[ωB97X-D3(BJ)] the gas-phase oxidative addition Ru(Me-amd)2(CO) + SiH2Cl2 → Ru(Me-amd)2(SiH2Cl)Cl(CO), Me-amd: N,N'-dimethylacetamidinate: Hirshfeld charge q_Ru in reactant 1 = 0.47 e, bond distance d(Si–Cl) (reactant 2, reacting bond) = 2.04 Å, BO_Mayer(Si–Cl) of the reacting bond in reactant 2 = 1.18, Hirshfeld atomic charge q(Si) in the second reactant = 0.35 e